First-principles data

TcOF₂ [No. 9] (element: Tc) was studied in r2SCAN+U (U by linear response), where its r2SCAN+U band gap (own U, no V) equals 2.78 eV.
CoIBr [No. 24] (element: Co) was studied in r2SCAN+U (U by linear response), where its r2SCAN+U band gap (own U, no V) equals 3.34 eV.
Within r2SCAN+U (U by linear response), NiCoF₆ [No. 14] (element: Ni) is found to have a r2SCAN+U band gap (own U, no V) of 1.25 eV.